DFT (r2SCAN) run on tetragonal CaNiZnSi2 in I-4m2, tetragonal finished: wavelength at the reflectance minimum = 680 nm, R at the reflectance dip = 31 %
DFT (r2SCAN) run on hexagonal YPd2Ga in P6_3/mmc, hexagonal finished: wavelength at the reflectance minimum = 500 nm, R at the reflectance dip = 32 %
DFT (r2SCAN) run on Sc6Pd5In in Immm finished: wavelength at the reflectance minimum = 420 nm, R at the reflectance dip = 28 %
DFT (r2SCAN) run on orthorhombic Ca2NiSi3 in Fmmm, orthorhombic finished: wavelength at the reflectance minimum = 460 nm, R at the reflectance dip = 35 %
DFT (r2SCAN) run on tetragonal Zn8In in I4/mmm, tetragonal finished: wavelength at the reflectance minimum = 490 nm, R at the reflectance dip = 76 %
DFT (r2SCAN) run on CaP5 in P21/m finished: wavelength at the reflectance minimum = 560 nm, R at the reflectance dip = 30 %
DFT (r2SCAN) run on Chevrel-phase DyMo6S8 finished: wavelength at the reflectance minimum = 460 nm, R at the reflectance dip = 39 %
DFT (r2SCAN) run on ScRhPdSb in F-43m finished: wavelength at the reflectance minimum = 570 nm, R at the reflectance dip = 37 %
DFT (r2SCAN) run on tetragonal La2Ir4InSb3 in P-4m2, tetragonal finished: wavelength at the reflectance minimum = 630 nm, R at the reflectance dip = 43 %
DFT (r2SCAN) run on tetragonal V5FeRu4 in P4/mmm, tetragonal finished: wavelength at the reflectance minimum = 530 nm, R at the reflectance dip = 56 %
DFT (r2SCAN) run on La2Au4Al3Sn in P-4m2 finished: wavelength at the reflectance minimum = 400 nm, R at the reflectance dip = 41 %
DFT (r2SCAN) run on tetragonal TiVCu in P4/nmm, tetragonal finished: wavelength at the reflectance minimum = 420 nm, R at the reflectance dip = 53 %
DFT (r2SCAN) run on rhombohedral Ni2CuSi4 in R-3m, rhombohedral finished: wavelength at the reflectance minimum = 420 nm, R at the reflectance dip = 44 %
DFT (r2SCAN) run on tetragonal Ag6GaSb in P4/mmm, tetragonal finished: wavelength at the reflectance minimum = 520 nm, R at the reflectance dip = 57 %
DFT (r2SCAN) run on tetragonal La2MnAgN in P4/mmm, tetragonal finished: wavelength at the reflectance minimum = 690 nm, R at the reflectance dip = 44 %
DFT (r2SCAN) run on BaPt2Ga4 in Immm finished: wavelength at the reflectance minimum = 420 nm, R at the reflectance dip = 38 %